formula & symmetry & system & method & remark & result \\
\hline
W & Im-3m & (110) surface, 6.7 Å film & PW91 & - & density of states within about 0.2 eV of the Fermi level 0.881 states/eV per atom \\
NiSi & Pmmn, no. 59 & - & GGA-PBE & - & density of states within about 0.2 eV of the Fermi level 0.274 states/eV per atom; mean Fermi velocity 5.869 10⁵ m/s \\
WC-type MoC & - & - & GGA-PBE & - & density of states within about 0.2 eV of the Fermi level 0.216 states/eV per atom; mean Fermi velocity 5.506 10⁵ m/s \\
(11-20) AlB2-type MoB2 surface & - & 7.5 Å thick film & r²SCAN+SOC & - & density of states within about 0.2 eV of the Fermi level 0.641 states/eV per atom \\
ZrN & - & (10-10)-oriented film, around 8 angstroms thick, outermost zirconium swapped out for niobium & GGA-PBEsol & - & density of states within about 0.2 eV of the Fermi level 0.397 states/eV per atom \\
(100) FeB-type TiSi surface & - & 9.8 Å thick film & DFT-LDA & - & density of states within about 0.2 eV of the Fermi level 0.596 states/eV per atom \\
(0001) Cu2ZrP2 surface & P-3m1, no. 164 & 6.1 Å thick film & revPBE & - & density of states within about 0.2 eV of the Fermi level 0.176 states/eV per atom \\
(001) NbPS surface & Immm, no. 71 & 18.0 Å thick film & DFT-LDA & - & density of states within about 0.2 eV of the Fermi level 0.442 states/eV per atom \\
(11-20) NiCu surface & P-6m2, no. 187 & 6.2 Å thick film & GGA-PBE & - & density of states within about 0.2 eV of the Fermi level 1.275 states/eV per atom \\
(111) fluorite-type CoSi2 surface & Fm-3m, no. 225 & 18.4 Å thick film & DFT-LDA & - & density of states within about 0.2 eV of the Fermi level 0.475 states/eV per atom \\
CoSb2Te4 & R-3m, no. 166 & two-dimensional (2D) nanosheet, 2L & optB88-vdW & - & density of states within about 0.2 eV of the Fermi level 0.507 states/eV per atom; spin polarisation near the Fermi level 44.39 %; largest spin moment on one atom 0.794 μB \\
(10-11) AgAl surface & R-3m, no. 166 & 10.2 Å thick film & DFT-LDA & doubtful & density of states within about 0.2 eV of the Fermi level 0.292 states/eV per atom \\